Calculations on CrMgCsF6 in P312, trigonal with r2SCAN+U yield a distance to the next valence band of its spin of 0.00 eV and a distance to the valence top of the other spin of 2.21 eV.